Relaxed structures from a DFT study of these cases:
- C on Si's site with added F near the interface of SiO2 on the polar faces of 4H-SiC
- C on Si's site near the interface of SiO2 on the polar faces of 4H-SiC

They can include metastable forms and reference structures, such as a clean host or a free molecule. Learned potentials proposed many of the starting structures, and made any amorphous part.

A periodic cell (C92FH8O63Si119, charge +3), relaxed in r2SCAN:
283
Lattice="11.0972 0 0 -0.4268 11.089 0 -0.8096 0.6209 25.9901" pbc="T T T"
C 4.077 4.614 0.493
C 4.94 1.614 0.631
C 3.189 7.606 0.614
C 10.867 0.088 0.746
C 7.975 1.017 0.722
C 1.903 2.358 0.739
C 0.99 5.281 0.726
C 6.171 6.841 0.689
C 8.291 9.003 0.69
C 2.332 10.539 0.739
C 10.027 3.026 0.775
C 7.043 3.865 0.761
C 9.198 6.045 0.822
C 0.199 8.264 0.808
C 5.318 9.795 0.773
Si 2.778 5.834 1.135
Si 3.643 2.878 1.205
Si 7.048 10.296 1.245
Si 1.475 0.637 1.349
Si 6.602 2.148 1.315
Si 0.623 3.55 1.344
Si 5.751 5.109 1.267
Si 7.86 7.302 1.326
Si 4.894 8.065 1.311
Si 1.918 8.802 1.31
Si 9.994 9.481 1.345
Si 4.046 11.023 1.335
Si 8.747 4.287 1.357
Si -0.209 6.564 1.427
Si 9.65 1.336 1.467
C 2.776 5.819 3.111
C 1.485 0.646 3.246
C 6.6 2.123 3.216
C 3.635 2.878 3.15
C 0.643 3.576 3.241
C 5.747 5.09 3.19
C 7.88 7.296 3.229
C 4.896 8.052 3.215
C 1.926 8.793 3.217
C 10.016 9.504 3.247
C 7.047 10.284 3.188
C 4.047 11.015 3.228
C 9.619 1.359 3.315
C 8.738 4.324 3.251
C -0.206 6.55 3.335
Si 6.181 0.402 3.839
Si 3.202 1.159 3.835
Si 8.301 2.584 3.844
Si 5.324 3.363 3.821
Si 2.364 4.102 3.794
Si 10.454 4.773 3.817
Si 7.447 5.575 3.837
Si 4.473 6.322 3.808
Si 1.562 7.065 3.794
Si 9.558 7.812 3.838
Si 6.603 8.551 3.836
Si 3.628 9.292 3.847
Si 0.227 1.865 3.896
Si 0.637 10.011 3.856
Si 8.735 10.728 3.879
C 6.18 0.386 5.741
C 8.3 2.569 5.737
C 5.33 3.363 5.736
C 2.362 4.111 5.722
C 10.455 4.8 5.744
C 4.473 6.326 5.728
C 1.533 7.063 5.734
C 3.2 1.158 5.752
C 0.215 1.883 5.787
C 7.471 5.571 5.763
Si -0.205 6.554 5.846
C 9.586 7.797 5.778
C 6.616 8.532 5.765
C 3.621 9.284 5.754
C 0.637 10.017 5.767
C 8.742 10.721 5.773
Si 8.733 4.285 6.243
Si 1.503 0.661 6.392
Si 9.598 1.355 6.367
Si 6.58 2.1 6.362
Si 3.633 2.874 6.375
Si 0.678 3.604 6.356
Si 5.742 5.089 6.356
Si 2.792 5.815 6.371
Si 7.883 7.301 6.411
Si 4.896 8.052 6.374
Si 1.925 8.805 6.378
Si 10.039 9.525 6.39
Si 7.027 10.261 6.396
Si 4.049 11.009 6.382
C 9.595 1.33 8.246
C 6.557 2.082 8.249
C 0.652 3.66 8.244
C 8.699 4.079 8.164
C 5.763 5.118 8.245
C 1.492 0.678 8.29
C 3.631 2.888 8.282
C 2.792 5.845 8.279
C 7.861 7.42 8.342
C 4.886 8.071 8.272
C 1.93 8.81 8.277
C 10.033 9.495 8.283
C 7.017 10.297 8.29
C 4.041 11.012 8.284
F 0.198 6.693 8.417
C 8.956 5.333 8.537
Si 6.914 3.776 8.848
Si 7.869 0.915 8.932
Si 1.944 2.4 8.941
Si 10.119 2.986 8.86
Si 4.07 4.601 8.935
Si 6.136 6.854 8.934
Si 3.21 7.58 8.945
Si 5.314 9.792 8.943
Si 2.359 10.548 8.932
Si -0.634 11.255 8.928
Si 4.876 1.631 8.952
Si 1.211 5.253 8.994
Si 0.283 8.474 8.988
Si 8.294 9.122 8.953
C 8.739 6.461 9.111
C 9.096 6.226 10.597
C 10.049 3.115 10.694
C 6.979 3.865 10.678
C 7.878 0.947 10.835
C 1.909 2.433 10.835
C 4.036 4.628 10.833
C 1.042 5.366 10.821
C 6.144 6.856 10.813
C 3.189 7.59 10.839
C 0.203 8.339 10.801
C 8.293 9.089 10.83
C 5.31 9.805 10.843
C 2.333 10.547 10.813
C -0.663 11.297 10.807
C 4.88 1.668 10.875
Si 8.719 4.386 11.081
Si 1.478 0.697 11.437
Si 5.766 5.114 11.418
Si -0.273 6.613 11.38
Si 10.004 9.586 11.443
Si 9.582 1.444 11.479
Si 6.603 2.181 11.476
Si 3.605 2.918 11.531
Si 0.599 3.631 11.485
Si 2.777 5.872 11.494
Si 7.826 7.368 11.454
Si 4.893 8.092 11.508
Si 1.918 8.834 11.463
Si 7.011 10.316 11.482
Si 4.027 11.022 11.513
C 8.747 4.402 12.801
C 1.478 0.707 13.281
C 5.815 5.105 13.283
C -0.3 6.572 13.268
C 7.892 7.307 13.316
C 1.876 8.827 13.317
C 10.018 9.593 13.29
C 9.586 1.486 13.438
C 6.623 2.21 13.391
C 0.562 3.656 13.412
C 2.779 5.885 13.378
C 4.915 8.084 13.434
C 7.017 10.313 13.357
C 4.019 11.008 13.421
C 3.583 2.947 13.478
Si 7.632 5.47 13.813
Si 8.358 2.92 13.875
Si 10.196 4.829 13.85
Si 1.412 7.101 13.91
Si 9.591 7.853 13.874
Si 0.619 10.08 13.922
Si 6.167 0.462 14.001
Si 3.164 1.173 13.995
Si 0.229 1.901 14.021
Si 5.35 3.44 13.994
Si 4.557 6.326 13.96
Si 6.653 8.567 14.013
Si 8.725 10.811 13.968
Si 2.245 4.22 14.074
Si 3.554 9.246 14.077
C 8.721 4.44 15.134
H 1.205 7.151 15.352
O 9.542 7.974 15.496
O 6.047 0.474 15.603
O 2.956 1.054 15.617
O 5.524 3.653 15.613
O 4.805 6.183 15.573
O 6.997 8.594 15.628
O 0.667 10.249 15.556
O 8.742 10.546 15.588
O 0.439 1.697 15.667
O 1.97 4.504 15.672
O 3.311 8.961 15.673
H 8.7 4.465 16.221
Si 8.497 9.037 16.177
Si 1.531 0.578 16.265
Si 5.185 4.933 16.561
Si 2.383 5.151 17.125
O 2.429 6.767 17.082
Si 3.072 8.261 17.147
Si 6.228 0.767 17.179
H 10.431 1.841 17.162
O 7.459 1.8 17.317
O 3.864 4.58 17.409
O 6.272 5.302 17.681
O 8.775 8.981 17.734
O 4.891 1.467 17.776
O 4.542 8.188 17.791
O 1.65 0.44 17.855
O 6.091 10.409 17.858
O 10.017 1.542 17.98
O 2.08 9.127 18.081
O 1.487 4.591 18.342
Si 8.605 2.173 18.403
O 8.724 3.796 18.515
Si 5.582 9.078 18.644
O 8.957 6.5 18.706
Si 8.395 8 18.967
O 6.782 8.076 19.046
Si 1.471 10.342 18.97
Si 4.555 2.231 19.175
O 2.99 2.612 19.281
Si 5.889 5.058 19.288
O 5.486 3.503 19.43
Si 8.711 5.095 19.492
Si 1.877 3.706 19.666
O 0.052 10.03 19.658
O 8.145 1.466 19.786
H 4.836 5.956 19.753
O 4.849 9.576 19.977
O 0.526 2.998 20.211
O 7.241 5.247 20.155
O 2.498 10.68 20.193
O 4.961 1.181 20.327
O 9.039 8.602 20.306
O 9.813 4.886 20.648
Si 4.054 10.775 20.684
Si 10.087 9.712 20.832
O 2.435 4.659 20.884
Si 8.668 1.183 21.283
Si -0.518 3.615 21.301
O 9.259 11.01 21.329
O 9.509 2.499 21.741
O 1.062 6.717 21.755
O -0.227 9.049 22.091
O 7.359 0.931 22.228
Si 1.649 5.26 22.171
O 4.522 10.655 22.235
O 0.406 4.238 22.508
Si 0.199 7.653 22.749
Si 5.633 11.506 23.063
O 9.975 6.805 23.209
O 2.535 5.523 23.511
O 5.242 1.548 23.853
O 8.834 4.463 24.113
O 1.139 7.918 24.058
O 4.111 3.685 24.211
O 9.791 2.021 24.312
O 5.105 5.963 24.312
O 3.954 8.158 24.259
O 6.707 8.213 24.276
O 2.425 10.105 24.329
O 8.726 10.351 24.328
O 6.168 10.626 24.307
O 0.015 11.206 24.322
O 2.622 1.575 24.357
Si 9.611 5.873 24.461
Si 3.69 5.164 24.578
Si 4.08 2.188 24.726
Si 2.459 8.545 24.739
Si 5.34 7.491 24.796
Si 7.33 9.647 24.811
Si 1.516 11.3 24.874
Si 9.648 11.606 24.856
Si 8.811 3.105 25.022
O 7.467 2.114 25.32
O -0.078 5.641 25.292
O 8.6 6.775 25.376
H 1.017 2.986 25.633
H 6.261 4.478 25.655
H -0.632 8.813 25.702
H 4.479 10.425 25.669

A periodic cell (C92FH8O63Si119, charge +1), relaxed in r2SCAN:
283
Lattice="11.0972 0 0 -0.4268 11.089 0 -0.8096 0.6209 25.9901" pbc="T T T"
C 4.044 4.594 0.514
C 4.915 1.584 0.642
C 3.16 7.577 0.641
C 7.951 0.993 0.726
C 1.882 2.324 0.738
C 0.959 5.254 0.722
C 6.145 6.817 0.704
C 8.266 8.98 0.699
C 10.843 0.059 0.753
C 10.004 3 0.768
C 7.01 3.84 0.76
C 9.17 6.018 0.804
C 0.174 8.239 0.807
C 5.295 9.767 0.785
C 2.307 10.499 0.765
Si 3.615 2.85 1.224
Si 2.736 5.811 1.179
Si 6.579 2.124 1.328
Si 0.602 3.521 1.347
Si 5.723 5.085 1.29
Si 7.841 7.275 1.346
Si 4.868 8.039 1.338
Si 7.024 10.271 1.266
Si 1.451 0.607 1.369
Si 8.717 4.265 1.358
Si -0.239 6.537 1.428
Si 1.883 8.759 1.359
Si 9.973 9.45 1.37
Si 4.021 10.991 1.358
Si 9.627 1.312 1.474
C 6.576 2.097 3.217
C 3.612 2.851 3.157
C 0.624 3.545 3.223
C 8.709 4.297 3.232
C 5.713 5.071 3.196
C 2.724 5.805 3.153
C 7.861 7.273 3.235
C 4.868 8.028 3.23
C 7.025 10.26 3.197
C 4.021 10.982 3.243
C 1.464 0.614 3.256
C 9.599 1.331 3.312
C -0.25 6.514 3.287
C 1.884 8.737 3.266
C 9.992 9.468 3.259
Si 3.179 1.133 3.847
Si 8.284 2.564 3.848
Si 5.303 3.343 3.829
Si 2.334 4.078 3.807
Si 10.434 4.762 3.817
Si 7.426 5.55 3.844
Si 4.429 6.301 3.829
Si 6.159 0.378 3.852
Si 0.207 1.843 3.897
Si 1.441 7.006 3.909
Si 9.562 7.754 3.884
Si 6.584 8.522 3.852
Si 3.589 9.255 3.874
Si 0.609 9.977 3.881
Si 8.72 10.698 3.89
C 8.278 2.531 5.72
C 5.317 3.351 5.738
C 2.344 4.086 5.726
C 10.411 4.687 5.654
C 7.441 5.548 5.75
C 4.427 6.317 5.741
C 6.16 0.371 5.751
C 3.187 1.14 5.758
C 0.208 1.844 5.783
C 9.539 7.774 5.777
C 6.585 8.521 5.772
C 3.579 9.255 5.776
C 0.615 9.991 5.785
C 8.729 10.7 5.781
C 1.357 6.984 5.875
Si 0.648 3.576 6.335
Si 8.711 4.244 6.28
Si 1.491 0.634 6.395
Si 9.586 1.342 6.366
Si 6.583 2.096 6.359
Si 3.623 2.866 6.375
Si 5.726 5.09 6.35
Si 2.729 5.809 6.392
Si 10.549 6.347 6.402
Si 7.863 7.277 6.424
Si 4.874 8.042 6.378
Si 1.87 8.746 6.41
Si 10.016 9.484 6.395
Si 7.016 10.248 6.398
Si 4.033 10.992 6.387
C 9.476 5.669 8.01
C 8.896 4.256 8.136
C 9.621 1.349 8.246
C 6.637 2.161 8.246
C 0.696 3.635 8.234
C 5.794 5.149 8.239
C 1.516 0.683 8.295
C 3.663 2.899 8.282
C 2.819 5.841 8.302
C 4.911 8.089 8.28
C 1.976 8.867 8.307
C 10.049 9.514 8.297
C 7.033 10.322 8.295
C 4.083 11.055 8.29
C 7.912 7.435 8.364
F 0.394 6.866 8.609
Si 10.119 3.046 8.829
Si 7.078 3.897 8.795
Si 7.905 0.949 8.915
Si 4.94 1.683 8.938
Si 1.971 2.405 8.926
Si 4.11 4.614 8.926
Si 6.174 6.873 8.926
Si 3.228 7.594 8.946
Si 5.338 9.815 8.938
Si 2.401 10.583 8.932
Si -0.62 11.279 8.918
Si 1.233 5.226 8.999
C 8.891 6.49 8.981
Si 0.328 8.551 9.03
Si 8.31 9.146 8.965
C 9.068 6.234 10.467
C 10.078 3.132 10.688
C 7.007 3.894 10.653
C 7.9 0.97 10.827
C 1.935 2.447 10.833
C 4.06 4.643 10.832
C 1.058 5.369 10.828
C 6.153 6.878 10.807
C 3.2 7.608 10.847
C 0.215 8.38 10.838
C 8.313 9.12 10.84
C 5.329 9.825 10.844
C 2.358 10.571 10.822
C -0.641 11.32 10.808
C 4.909 1.692 10.869
Si 8.752 4.418 11.014
Si -0.28 6.62 11.331
Si 1.498 0.718 11.432
Si 6.632 2.216 11.443
Si 5.794 5.13 11.395
Si 7.857 7.375 11.401
Si 10.02 9.617 11.45
Si 9.605 1.472 11.457
Si 3.629 2.936 11.515
Si 0.617 3.641 11.475
Si 2.793 5.883 11.481
Si 4.908 8.11 11.495
Si 1.933 8.857 11.468
Si 7.031 10.343 11.471
Si 4.05 11.048 11.502
C 8.772 4.44 12.753
C -0.293 6.594 13.236
C 1.495 0.728 13.285
C 5.835 5.128 13.271
C 7.911 7.331 13.284
C 1.897 8.849 13.327
C 10.031 9.622 13.3
C 9.602 1.512 13.431
C 6.645 2.238 13.373
C 0.581 3.674 13.412
C 2.796 5.902 13.373
C 4.932 8.105 13.43
C 7.034 10.339 13.353
C 4.039 11.033 13.42
C 3.604 2.966 13.474
Si 8.38 2.955 13.832
Si 10.211 4.853 13.818
Si 7.655 5.497 13.774
Si 4.575 6.345 13.942
Si 1.42 7.116 13.885
Si 9.604 7.873 13.85
Si 0.635 10.1 13.921
Si 6.187 0.491 13.982
Si 3.182 1.196 13.99
Si 0.241 1.924 14.015
Si 5.372 3.463 13.975
Si 6.674 8.584 13.986
Si 8.739 10.839 13.963
Si 2.264 4.237 14.059
Si 3.575 9.268 14.069
C 8.738 4.464 15.095
H 1.198 7.148 15.327
O 9.556 7.985 15.48
O 6.065 0.504 15.591
O 2.969 1.079 15.618
O 5.538 3.669 15.604
O 4.815 6.202 15.564
O 7.012 8.604 15.611
O 0.685 10.265 15.561
O 8.75 10.566 15.589
O 0.444 1.711 15.671
O 1.999 4.511 15.669
O 3.336 8.99 15.677
H 8.713 4.483 16.182
Si 8.51 9.048 16.153
Si 1.544 0.597 16.257
Si 5.202 4.952 16.541
H 10.409 1.8 17.135
Si 2.403 5.166 17.111
O 2.438 6.784 17.075
Si 3.08 8.278 17.135
Si 6.231 0.781 17.164
O 7.456 1.817 17.33
O 3.887 4.606 17.411
O 6.288 5.316 17.67
O 8.784 8.983 17.715
O 4.891 1.473 17.77
O 4.543 8.197 17.801
O 6.092 10.421 17.844
O 1.658 0.453 17.853
O 10.015 1.54 17.978
O 2.085 9.135 18.079
O 1.507 4.614 18.336
Si 8.608 2.176 18.408
O 8.734 3.798 18.522
Si 5.59 9.092 18.635
O 8.963 6.504 18.701
Si 8.403 8.008 18.948
O 6.79 8.089 19.034
Si 1.479 10.354 18.964
Si 4.562 2.243 19.166
O 2.999 2.631 19.278
Si 5.896 5.069 19.27
O 5.498 3.513 19.416
Si 8.716 5.101 19.491
Si 1.886 3.727 19.66
H 4.843 5.963 19.74
O 0.067 10.041 19.671
O 8.149 1.468 19.791
O 4.87 9.596 19.974
O 7.243 5.258 20.147
O 0.53 3.017 20.193
O 2.513 10.691 20.183
O 4.967 1.198 20.322
O 9.047 8.609 20.286
O 9.814 4.891 20.649
Si 4.066 10.79 20.683
Si 10.092 9.71 20.836
O 2.438 4.672 20.885
Si 8.667 1.182 21.292
Si -0.512 3.617 21.296
O 9.255 11.005 21.327
O 9.521 2.496 21.73
O 1.046 6.711 21.759
O -0.242 9.029 22.094
O 7.355 0.939 22.232
Si 1.65 5.262 22.181
O 4.524 10.668 22.231
O 0.414 4.226 22.502
Si 0.176 7.633 22.765
Si 5.628 11.515 23.08
O 9.951 6.776 23.199
O 2.525 5.526 23.517
O 5.223 1.558 23.85
O 8.831 4.422 24.094
O 1.11 7.895 24.071
O 4.042 3.661 24.222
O 9.762 1.981 24.306
O 5.078 5.935 24.326
O 3.917 8.119 24.277
O 6.659 8.206 24.28
O 2.396 10.067 24.345
O 8.701 10.322 24.329
O 6.156 10.622 24.309
O -0.006 11.176 24.334
O 2.608 1.524 24.366
Si 9.583 5.845 24.461
Si 3.659 5.147 24.611
Si 4.051 2.165 24.748
Si 5.309 7.464 24.823
Si 2.427 8.511 24.776
Si 7.304 9.628 24.831
Si 1.492 11.259 24.906
Si 9.626 11.573 24.876
Si 8.794 3.075 25.028
O 7.445 2.088 25.317
O -0.101 5.631 25.279
O 8.541 6.73 25.348
H 1.006 2.942 25.631
H 6.218 4.451 25.655
H -0.642 8.818 25.701
H 4.453 10.395 25.682

A periodic cell (C92FH8O63Si119, charge +1), relaxed in r2SCAN:
283
Lattice="11.0972 0 0 -0.4268 11.089 0 -0.8096 0.6209 25.9901" pbc="T T T"
C 4.054 4.587 0.513
C 4.925 1.579 0.642
C 3.171 7.57 0.64
C 7.96 0.985 0.726
C 1.891 2.317 0.736
C 0.97 5.247 0.72
C 6.157 6.81 0.706
C 8.276 8.973 0.699
C 10.852 0.051 0.755
C 10.013 2.992 0.766
C 7.02 3.833 0.76
C 9.181 6.011 0.803
C 0.185 8.233 0.807
C 5.305 9.759 0.787
C 2.319 10.494 0.762
Si 3.624 2.844 1.224
Si 2.746 5.804 1.178
Si 6.589 2.117 1.328
Si 0.612 3.514 1.346
Si 5.732 5.078 1.29
Si 7.853 7.268 1.347
Si 4.879 8.031 1.34
Si 7.034 10.263 1.268
Si 1.462 0.599 1.366
Si 8.728 4.258 1.356
Si -0.228 6.53 1.427
Si 1.895 8.754 1.357
Si 9.983 9.441 1.373
Si 4.032 10.986 1.358
Si 9.635 1.304 1.473
C 2.734 5.796 3.148
C 6.587 2.091 3.218
C 3.62 2.844 3.157
C 0.631 3.535 3.22
C 8.722 4.291 3.229
C 5.722 5.063 3.198
C 7.876 7.264 3.239
C 4.879 8.018 3.233
C 7.034 10.248 3.2
C 4.034 10.977 3.244
C 1.475 0.605 3.251
C 9.604 1.321 3.31
C -0.235 6.507 3.285
C 1.899 8.735 3.261
C 10.003 9.457 3.265
Si 3.188 1.126 3.848
Si 8.295 2.562 3.847
Si 5.31 3.335 3.829
Si 2.34 4.07 3.808
Si 10.447 4.756 3.816
Si 7.437 5.541 3.839
Si 4.434 6.291 3.832
Si 6.172 0.371 3.853
Si 0.214 1.83 3.89
Si 1.46 7.005 3.898
Si 9.579 7.741 3.894
Si 6.596 8.508 3.854
Si 3.604 9.25 3.874
Si 0.621 9.97 3.881
Si 8.729 10.688 3.89
C 8.291 2.543 5.725
C 5.321 3.344 5.737
C 2.342 4.076 5.724
C 10.432 4.699 5.655
C 7.45 5.54 5.746
C 4.425 6.305 5.745
C 6.179 0.366 5.754
C 3.195 1.134 5.758
C 0.208 1.821 5.768
C 9.571 7.75 5.803
C 6.6 8.498 5.784
C 3.6 9.255 5.776
C 0.626 9.986 5.783
C 8.733 10.689 5.779
C 1.386 6.997 5.851
Si 0.651 3.541 6.336
Si 8.734 4.258 6.272
Si 1.499 0.625 6.399
Si 9.588 1.335 6.359
Si 6.594 2.097 6.357
Si 3.623 2.861 6.376
Si 5.722 5.083 6.352
Si 2.717 5.8 6.406
Si -0.422 6.363 6.395
Si 7.883 7.254 6.413
Si 4.878 8.024 6.386
Si 1.893 8.761 6.416
Si 10.029 9.484 6.404
Si 7.026 10.228 6.399
Si 4.049 10.994 6.389
C 8.923 4.338 8.127
C 9.591 1.359 8.238
C 6.656 2.169 8.245
C 0.688 3.509 8.217
C 5.743 5.14 8.241
C 9.947 5.62 8.214
C 1.523 0.666 8.298
C 3.654 2.895 8.279
C 2.659 5.834 8.302
C 4.901 8.061 8.285
C 2.022 8.932 8.309
C 10.041 9.567 8.305
C 7.042 10.259 8.298
C 4.115 11.075 8.291
C 7.969 7.262 8.368
F 0.342 7.184 8.482
Si 10.095 3.041 8.821
Si 7.062 3.921 8.804
Si -0.207 0.224 8.917
Si 7.901 0.921 8.915
Si 4.949 1.705 8.937
Si 1.966 2.385 8.919
Si 4.011 4.629 8.917
Si 0.859 5.213 8.91
Si 6.164 6.845 8.937
Si 3.18 7.577 8.938
Si 5.331 9.796 8.939
Si 2.437 10.613 8.934
C 9.016 6.407 9.027
Si 0.363 8.693 9.049
Si 8.338 9.077 8.965
C 9.107 6.271 10.503
C 10.062 3.143 10.681
C 7.011 3.917 10.653
C 7.894 0.971 10.825
C 1.926 2.46 10.83
C 4.04 4.655 10.822
C 1.011 5.386 10.796
C 6.149 6.883 10.813
C 3.185 7.616 10.842
C 0.222 8.422 10.85
C 8.312 9.119 10.837
C 5.322 9.828 10.844
C 2.364 10.595 10.826
C -0.648 11.341 10.811
C 4.911 1.71 10.867
Si 8.757 4.427 11.028
Si -0.256 6.648 11.346
Si 1.496 0.737 11.434
Si 6.632 2.227 11.441
Si 5.774 5.14 11.392
Si 2.754 5.887 11.445
Si 7.85 7.387 11.41
Si 9.597 1.483 11.459
Si 3.618 2.95 11.509
Si 0.607 3.663 11.46
Si 4.893 8.114 11.492
Si 1.939 8.88 11.475
Si 10.018 9.636 11.458
Si 7.025 10.344 11.467
Si 4.052 11.064 11.504
C 8.767 4.461 12.76
C -0.296 6.618 13.247
C 1.489 0.742 13.287
C 5.824 5.137 13.267
C 7.905 7.343 13.288
C 1.897 8.868 13.334
C 10.023 9.641 13.307
C 7.029 10.347 13.35
C 9.594 1.527 13.433
C 6.643 2.252 13.37
C 0.572 3.688 13.405
C 2.778 5.912 13.352
C 4.923 8.114 13.428
C 4.037 11.048 13.422
C 3.597 2.979 13.471
Si 8.375 2.97 13.835
Si 10.21 4.873 13.821
Si 7.644 5.511 13.778
Si 4.557 6.353 13.93
Si 1.421 7.133 13.887
Si 9.598 7.891 13.857
Si 0.63 10.116 13.924
Si 6.185 0.503 13.98
Si 3.177 1.211 13.99
Si 0.237 1.94 14.013
Si 5.364 3.473 13.972
Si 6.664 8.594 13.986
Si 8.73 10.854 13.967
Si 2.254 4.252 14.051
Si 3.573 9.283 14.073
C 8.732 4.48 15.098
H 1.21 7.164 15.331
O 9.546 8.003 15.485
O 6.069 0.517 15.589
O 2.965 1.092 15.619
O 5.535 3.678 15.6
O 4.795 6.206 15.554
O 7.002 8.616 15.611
O 0.679 10.279 15.565
O 8.735 10.583 15.594
O 0.439 1.726 15.671
O 1.99 4.53 15.662
O 3.34 9.004 15.682
H 8.706 4.495 16.185
Si 8.498 9.064 16.157
Si 1.54 0.612 16.258
Si 5.192 4.961 16.534
H 10.407 1.814 17.133
Si 2.397 5.178 17.107
O 2.436 6.795 17.081
Si 3.081 8.289 17.137
Si 6.232 0.787 17.163
O 7.456 1.823 17.332
O 3.88 4.612 17.405
O 6.28 5.332 17.661
O 8.775 8.996 17.718
O 4.891 1.473 17.773
O 4.544 8.202 17.803
O 6.096 10.425 17.838
O 1.655 0.465 17.854
O 10.018 1.554 17.978
O 2.089 9.149 18.081
O 1.503 4.622 18.332
Si 8.609 2.184 18.409
O 8.729 3.807 18.522
Si 5.59 9.1 18.635
O 8.963 6.514 18.701
Si 8.401 8.018 18.95
O 6.788 8.097 19.041
Si 1.48 10.366 18.965
Si 4.561 2.251 19.163
O 2.998 2.639 19.27
Si 5.891 5.08 19.261
O 5.499 3.522 19.404
Si 8.712 5.11 19.491
Si 1.885 3.735 19.655
H 4.836 5.97 19.733
O 0.07 10.047 19.672
O 8.155 1.473 19.793
O 4.868 9.613 19.968
O 7.237 5.27 20.14
O 0.529 3.026 20.189
O 2.512 10.706 20.185
O 4.965 1.214 20.327
O 9.049 8.616 20.288
O 9.808 4.897 20.651
Si 4.066 10.804 20.683
Si -1.001 9.714 20.838
O 2.441 4.676 20.881
Si 8.673 1.186 21.294
Si -0.512 3.625 21.295
O 9.262 11.01 21.332
O 9.525 2.501 21.731
O 1.055 6.715 21.758
O -0.237 9.03 22.095
O 7.361 0.941 22.233
Si 1.656 5.264 22.179
O 4.529 10.674 22.23
O 0.417 4.232 22.499
Si 0.182 7.634 22.766
Si 5.637 11.513 23.081
O 9.96 6.774 23.2
O 2.534 5.523 23.515
O 5.235 1.554 23.857
O 8.841 4.415 24.093
O 1.118 7.893 24.071
O 4.048 3.656 24.219
O 9.773 1.973 24.306
O 5.087 5.929 24.326
O 3.928 8.112 24.278
O 6.67 8.198 24.282
O 2.409 10.062 24.343
O 8.711 10.315 24.33
O 6.165 10.613 24.305
O 0.004 11.168 24.335
O 2.617 1.518 24.365
Si 9.594 5.839 24.46
Si 3.667 5.142 24.61
Si 4.059 2.161 24.749
Si 5.32 7.457 24.824
Si 2.438 8.506 24.775
Si 7.313 9.621 24.831
Si 1.503 11.254 24.904
Si 9.636 11.565 24.877
Si 8.804 3.068 25.027
O 7.455 2.079 25.317
O -0.09 5.624 25.277
O 8.552 6.725 25.348
H 1.016 2.935 25.629
H 6.227 4.444 25.655
H -0.633 8.813 25.701
H 4.463 10.387 25.684
